DFT results

When Co diffusing by the vacancy mechanism in iridium monosilicide (#62) (at an Ir lattice site with a paired Ir vacancy, cell axes ordered b < a < c) is calculated with PBEsol on r2SCAN geometries (remark: not checked against measurements), the solute–vacancy binding energy (positive = attractive) is 0.04 eV.
When In diffusing by the vacancy mechanism in ruthenium monosilicide (#221) (substituting for Ru, as a complex with a vacant Ru site) is calculated with r²SCAN (remark: not checked against measurements; may not be converged with the cell's size), the solute–vacancy binding energy (positive = attractive) is 0.49 eV.